First-principles data

| compound | case | method | remark | Hf 4f7/2 chemical shift referenced to the substrate's own Hf 4f7/2 line [eV] |
|---|---|---|---|---|
| clean m-HfO₂(001) | surface Hf atom (bonded to 6 O, and to Cl of the adsorbate; 1.1 Å below the adsorbate-free surface's top heavy atom) beside intact adsorbed HfCl4, surface concentration Γ = 0.95 nm⁻² | HSE06 ΔSCF on r²SCAN+rVV10 geometries | its lab check passed, but had no case like this; the surface is metastable, as it has a lower form; partly dissociated, with a bond stretched by over 18%; a bond of the surface opens; less sure for a transition metal in a compound | 0.16 |